{"formula": "Ni₅ZrO₄(BO₃)₂", "sg": "Pmc2₁, #26", "xc": "Meep, on r²SCAN+U with the gap of HSE06", "wire-grid polarizer extinction ratio at 248 nm [dB]": 5.2, "wire-grid polarizer transmittance at 248 nm [%]": 82}